Computed values

| formula | symmetry | method | result |
|---|---|---|---|
| YMnAl | Pnma | r2SCAN meta-GGA | mean Bader charge (Y) 1.53 e; mean Bader charge (Mn) -0.68 e; mean Bader charge (Al) -0.85 e |
| Cs₆Po₂Se | Immm | r2SCAN+rVV10 | mean Bader charge (Cs) 0.73 e; mean Bader charge (Po) -1.43 e; mean Bader charge (Se) -1.50 e |
| FrK2Ag3P2 | R-3m | r2SCAN+rVV10 | mean Bader charge (Fr) 0.72 e; mean Bader charge (K) 0.77 e; mean Bader charge (Ag) -0.10 e; mean Bader charge (P) -0.99 e |
| LiBa₂Fe₂N₃ | C2/c | r2SCAN meta-GGA | mean Bader charge (Li) 0.86 e; mean Bader charge (Ba) 1.34 e; mean Bader charge (Fe) 0.69 e; mean Bader charge (N) -1.64 e |